Calculated properties

Formula	Symmetry	Case	Method	Remark	E_vac − EF [eV]
tetragonal NbPd (101)	No. 123	13.8-Å-thick slab	PBEsol	-	4.8
IrCu3Al6	-	(11-20) thin film, ~8 Å thick, outermost Al replaced by Ga	WC	-	4.7
rhombohedral Y4RuCu2Zn (11-20)	No. 166	12.2-Å-thick slab	r2SCAN+D3(BJ)	-	3.3
hexagonal ZrCuSn (11-20)	No. 187	4.4-Å-thick slab	PBEsol	-	4.5
tetragonal TiNb2Ru3 (110)	No. 123	10.7-Å-thick slab	MS0	-	4.4
NiFe	-	(110) thin film, film thickness ~10 Å, {110}-oriented with respect to the parent cubic axes, Co in place of the outermost Fe	HSE12s	doubtful	4.0
tetragonal Ir4CoAl5 (110)	No. 123	4.2-Å-thick slab	PBEsol	-	5.0
CuAl5	-	(110) thin film, film thickness ~9 Å, {111}-oriented with respect to the parent cubic axes, Ga in place of the outermost Al	HSE06	-	4.0
hexagonal Ti2Co3Si (10-10)	No. 194	4.1-Å-thick slab	optB88-vdW	-	3.8
tetragonal Au3Ag2 (110)	No. 83	9.0-Å-thick slab	PBEsol	doubtful	4.7
tetragonal Zr2Ge (101)	No. 140	8.3-Å-thick slab	r²SCAN	-	3.4
FePt2Ni6	C2/m	(001) surface, 7.2 Å film	r²SCAN	-	4.8
BaZrIr	P4/nmm	(100) surface, 9.3 Å film	vdW-DF3-opt1	-	2.9
Ag4Cu	-	(001) film, about 11 Å thick ({103} on the underlying tetragonal axes), with Zn for the outermost Ag	HISS	-	4.1
monoclinic TaNbNi2Al4 (010)	No. 8	9.4-Å-thick slab	r²SCAN	-	4.3
hexagonal Pd6SiSb2 (10-10)	No. 189	18.1-Å-thick slab	r²SCAN	-	4.7
HfSbS4	-	free-standing 2D crystal	r2SCAN+SOC	-	5.9
trigonal HfZrN (11-20)	No. 156	4.8-Å-thick slab	PBEsol	-	3.3
Ag2AsSe3	Imm2	(010) surface, 18.0 Å film	r²SCAN	doubtful	5.4
hexagonal LaRhIn (10-10)	No. 189	19.6-Å-thick slab	r2SCAN+D3(BJ)	-	2.8
MoReSe4	Cm	sheet, 1 layer	rev-vdW-DF2	-	4.6
tetragonal Ti2TaFe (110)	No. 123	12.6-Å-thick slab	BEEF-vdW	-	4.4
orthorhombic YZr2Ga (110)	No. 63	4.2-Å-thick slab	HSE12s	-	2.9
HfTa2Al2	-	(100) thin film, about 11 Å thick, orientation given in the ordered crystal's axes, with gallium in place of the outermost aluminum	HSE06	-	4.2
Heusler NbCo2Ga (110)	-	8.3-Å-thick slab	r²SCAN	doubtful	4.4
La2SnSe5	-	(100) thin film, thickness ≈ 12 Å, indices referred to the ordered cell	rev-vdW-DF2	doubtful	5.4
tetragonal Zr4Ru (110)	No. 87	11.0-Å-thick slab	r2SCAN+SOC	-	3.6
rhombohedral Mn2Fe2Co (11-20)	No. 160	7.3-Å-thick slab	PBEsol	doubtful	4.3
CrIrAl2	Fm-3m	(110) surface, 8.5 Å film	HSE06	-	5.0
orthorhombic MgY2 (001)	No. 63	13.5-Å-thick slab	SG4	-	3.4
rhombohedral Zr2TaMoC4 (11-20)	No. 160	8.0-Å-thick slab	r²SCAN	-	3.5
Ta6Mo6S11NSe12	-	sheet	PBEsol	doubtful	5.8